We ran r²SCAN shifted to the HSE06 gap on SrZnOS (space group Pnma) and found that its photon energy hν at the 1 per micron onset of direct absorption is 3.83 eV, its calculated excess of the optical onset over the energy gap is 0.03 eV, its photon energy hν at the 10 per micron onset of direct absorption is 4.74 eV, its coefficient of direct absorption for 589 nm light is 0.00 per μm and its limiting efficiency of a 0.5-micrometre-thick solar cell based on the direct absorption spectrum is 0.2 %.
When Cs2LiAsS4 (space group Cmc21) is calculated with r²SCAN+rVV10 shifted to the HSE06 gap, the photon energy hν at the 1 per micron onset of direct absorption is 3.05 eV, the calculated excess of the optical onset over the energy gap is 0.05 eV, the photon energy hν at the 10 per micron onset of direct absorption is 3.78 eV, the coefficient of direct absorption for 589 nm light is 0.00 per μm and the limiting efficiency of a 0.5-micrometre-thick solar cell based on the direct absorption spectrum is 3.8 %.
We ran r²SCAN+U shifted to the HSE06 gap on Rb2NaMnO4 (space group P2_1/m) and found that its photon energy hν at the 1 per micron onset of direct absorption is 3.67 eV, its calculated excess of the optical onset over the energy gap is 0.03 eV, its photon energy hν at the 10 per micron onset of direct absorption is 3.78 eV, its coefficient of direct absorption for 589 nm light is 0.00 per μm and its limiting efficiency of a 0.5-micrometre-thick solar cell based on the direct absorption spectrum is 0.6 %.
We ran r²SCAN+rVV10 shifted to the HSE06 gap on ScBr2Cl (space group C2/m) and found that its photon energy hν at the 1 per micron onset of direct absorption is 4.34 eV, its calculated excess of the optical onset over the energy gap is 0.21 eV, its photon energy hν at the 10 per micron onset of direct absorption is 4.57 eV, its coefficient of direct absorption for 589 nm light is 0.00 per μm and its limiting efficiency of a 0.5-micrometre-thick solar cell based on the direct absorption spectrum is 0.0 %.
When Rb6CaI8 (space group R-3) is calculated with r²SCAN+rVV10 shifted to the HSE06 gap, the photon energy hν at the 1 per micron onset of direct absorption is 4.79 eV, the calculated excess of the optical onset over the energy gap is 0.05 eV, the photon energy hν at the 10 per micron onset of direct absorption is 5.39 eV, the coefficient of direct absorption for 589 nm light is 0.00 per μm and the limiting efficiency of a 0.5-micrometre-thick solar cell based on the direct absorption spectrum is 0.0 %.
We ran r²SCAN+rVV10 shifted to the HSE06 gap on K3Ac2ScS6 (space group C2/m) and found that its photon energy hν at the 1 per micron onset of direct absorption is 3.66 eV, its calculated excess of the optical onset over the energy gap is 0.23 eV, its photon energy hν at the 10 per micron onset of direct absorption is 3.84 eV, its coefficient of direct absorption for 589 nm light is 0.00 per μm and its limiting efficiency of a 0.5-micrometre-thick solar cell based on the direct absorption spectrum is 0.7 %.
We ran r²SCAN shifted to the HSE06 gap on KScMo2O8 (space group P-3m1) and found that its photon energy hν at the 1 per micron onset of direct absorption is 5.35 eV, its calculated excess of the optical onset over the energy gap is 0.16 eV, its photon energy hν at the 10 per micron onset of direct absorption is 5.50 eV, its coefficient of direct absorption for 589 nm light is 0.00 per μm and its limiting efficiency of a 0.5-micrometre-thick solar cell based on the direct absorption spectrum is 0.0 %.
When AuGaI4 (space group I-4) is calculated with r²SCAN+rVV10 shifted to the HSE06 gap, the photon energy hν at the 1 per micron onset of direct absorption is 2.88 eV, the calculated excess of the optical onset over the energy gap is 0.02 eV, the photon energy hν at the 10 per micron onset of direct absorption is 3.23 eV, the coefficient of direct absorption for 589 nm light is 0.00 per μm and the limiting efficiency of a 0.5-micrometre-thick solar cell based on the direct absorption spectrum is 5.9 %.
We ran r²SCAN+rVV10 shifted to the HSE06 gap on C4H12CaO10 (space group P-1) and found that its photon energy hν at the 1 per micron onset of direct absorption is 6.34 eV, its calculated excess of the optical onset over the energy gap is 0.20 eV, its photon energy hν at the 10 per micron onset of direct absorption is 6.39 eV, its coefficient of direct absorption for 589 nm light is 0.00 per μm and its limiting efficiency of a 0.5-micrometre-thick solar cell based on the direct absorption spectrum is 0.0 %.
When C6H12O6 (space group P2_1) is calculated with r²SCAN+rVV10 shifted to the HSE06 gap, the photon energy hν at the 1 per micron onset of direct absorption is 7.57 eV, the calculated excess of the optical onset over the energy gap is 0.24 eV, the photon energy hν at the 10 per micron onset of direct absorption is 8.40 eV, the coefficient of direct absorption for 589 nm light is 0.00 per μm and the limiting efficiency of a 0.5-micrometre-thick solar cell based on the direct absorption spectrum is 0.0 %.
We ran r²SCAN shifted to the HSE06 gap on Ba3MoO6 (space group P2_1/c) and found that its photon energy hν at the 1 per micron onset of direct absorption is 3.90 eV, its calculated excess of the optical onset over the energy gap is 0.38 eV, its photon energy hν at the 10 per micron onset of direct absorption is 4.21 eV, its coefficient of direct absorption for 589 nm light is 0.00 per μm and its limiting efficiency of a 0.5-micrometre-thick solar cell based on the direct absorption spectrum is 0.2 %.
When MnPO4 (space group P-1) is calculated with r²SCAN+U shifted to the HSE06 gap, the photon energy hν at the 1 per micron onset of direct absorption is 3.30 eV, the calculated excess of the optical onset over the energy gap is 0.23 eV, the photon energy hν at the 10 per micron onset of direct absorption is 3.65 eV, the coefficient of direct absorption for 589 nm light is 0.00 per μm and the limiting efficiency of a 0.5-micrometre-thick solar cell based on the direct absorption spectrum is 2.0 %.
We ran r²SCAN shifted to the HSE06 gap on K3ReClF6 (space group P4/mbm) and found that its photon energy hν at the 1 per micron onset of direct absorption is 6.09 eV, its calculated excess of the optical onset over the energy gap is 1.97 eV, its photon energy hν at the 10 per micron onset of direct absorption is 7.92 eV, its coefficient of direct absorption for 589 nm light is 0.00 per μm and its limiting efficiency of a 0.5-micrometre-thick solar cell based on the direct absorption spectrum is 0.0 %.
We ran r²SCAN+rVV10 shifted to the HSE06 gap on BaAl2S4 (space group I422) and found that its photon energy hν at the 1 per micron onset of direct absorption is 5.03 eV, its calculated excess of the optical onset over the energy gap is 0.10 eV, its photon energy hν at the 10 per micron onset of direct absorption is 5.83 eV, its coefficient of direct absorption for 589 nm light is 0.00 per μm and its limiting efficiency of a 0.5-micrometre-thick solar cell based on the direct absorption spectrum is 0.0 %.
We ran r²SCAN+rVV10 shifted to the HSE06 gap on Na3LiTe2 (space group P-4m2) and found that its photon energy hν at the 1 per micron onset of direct absorption is 3.12 eV, its calculated excess of the optical onset over the energy gap is 0.02 eV, its photon energy hν at the 10 per micron onset of direct absorption is 4.00 eV, its coefficient of direct absorption for 589 nm light is 0.00 per μm and its limiting efficiency of a 0.5-micrometre-thick solar cell based on the direct absorption spectrum is 3.2 %.
When K2ZnSb(SH)S3 (space group P-1) is calculated with r²SCAN shifted to the HSE06 gap, the photon energy hν at the 1 per micron onset of direct absorption is 3.85 eV, the calculated excess of the optical onset over the energy gap is 0.16 eV, the photon energy hν at the 10 per micron onset of direct absorption is 4.04 eV, the coefficient of direct absorption for 589 nm light is 0.00 per μm and the limiting efficiency of a 0.5-micrometre-thick solar cell based on the direct absorption spectrum is 0.2 %.
When C10H12CuN8O (space group P-1) is calculated with r²SCAN+rVV10 shifted to the HSE06 gap, the photon energy hν at the 1 per micron onset of direct absorption is 3.23 eV, the calculated excess of the optical onset over the energy gap is 0.01 eV, the photon energy hν at the 10 per micron onset of direct absorption is 4.07 eV, the coefficient of direct absorption for 589 nm light is 0.00 per μm and the limiting efficiency of a 0.5-micrometre-thick solar cell based on the direct absorption spectrum is 1.2 %.
We ran r²SCAN shifted to the HSE06 gap on Ba3NbF10 (space group Cmcm) and found that its photon energy hν at the 1 per micron onset of direct absorption is 5.83 eV, its calculated excess of the optical onset over the energy gap is 2.31 eV, its photon energy hν at the 10 per micron onset of direct absorption is 8.95 eV, its coefficient of direct absorption for 589 nm light is 0.00 per μm and its limiting efficiency of a 0.5-micrometre-thick solar cell based on the direct absorption spectrum is 0.2 %.
We ran r²SCAN shifted to the HSE06 gap on Ba5Ta2O9Cl2 (space group P6_3/mmc) and found that its photon energy hν at the 1 per micron onset of direct absorption is 5.71 eV, its calculated excess of the optical onset over the energy gap is 0.72 eV, its photon energy hν at the 10 per micron onset of direct absorption is 6.13 eV, its coefficient of direct absorption for 589 nm light is 0.00 per μm and its limiting efficiency of a 0.5-micrometre-thick solar cell based on the direct absorption spectrum is 0.0 %.
When Cs3U2O6(PO4) (space group C2/c) is calculated with r²SCAN shifted to the HSE06 gap, the photon energy hν at the 1 per micron onset of direct absorption is 4.58 eV, the calculated excess of the optical onset over the energy gap is 0.29 eV, the photon energy hν at the 10 per micron onset of direct absorption is 4.79 eV, the coefficient of direct absorption for 589 nm light is 0.00 per μm and the limiting efficiency of a 0.5-micrometre-thick solar cell based on the direct absorption spectrum is 0.0 %.
When SrP6N12H4 (space group Fmm2) is calculated with r²SCAN shifted to the HSE06 gap, the photon energy hν at the 1 per micron onset of direct absorption is 6.23 eV, the calculated excess of the optical onset over the energy gap is 0.21 eV, the photon energy hν at the 10 per micron onset of direct absorption is 6.73 eV, the coefficient of direct absorption for 589 nm light is 0.00 per μm and the limiting efficiency of a 0.5-micrometre-thick solar cell based on the direct absorption spectrum is 0.0 %.
When TbHoCl6 (space group C2) is calculated with r²SCAN+rVV10 shifted to the HSE06 gap (remark: 4f levels left out), the photon energy hν at the 1 per micron onset of direct absorption is 6.31 eV, the calculated excess of the optical onset over the energy gap is 0.36 eV, the photon energy hν at the 10 per micron onset of direct absorption is 6.51 eV, the coefficient of direct absorption for 589 nm light is 0.00 per μm and the limiting efficiency of a 0.5-micrometre-thick solar cell based on the direct absorption spectrum is 0.0 %.
We ran r²SCAN shifted to the HSE06 gap on Ag2PtF6 (space group P4_2/mnm) and found that its photon energy hν at the 1 per micron onset of direct absorption is 3.56 eV, its calculated excess of the optical onset over the energy gap is 0.24 eV, its photon energy hν at the 10 per micron onset of direct absorption is 3.71 eV, its coefficient of direct absorption for 589 nm light is 0.00 per μm and its limiting efficiency of a 0.5-micrometre-thick solar cell based on the direct absorption spectrum is 1.1 %.
We ran r²SCAN shifted to the HSE06 gap on LuInO3 (space group P6_3cm) and found that its photon energy hν at the 1 per micron onset of direct absorption is 3.62 eV, its calculated excess of the optical onset over the energy gap is 0.28 eV, its photon energy hν at the 10 per micron onset of direct absorption is 4.45 eV, its coefficient of direct absorption for 589 nm light is 0.00 per μm and its limiting efficiency of a 0.5-micrometre-thick solar cell based on the direct absorption spectrum is 0.8 %.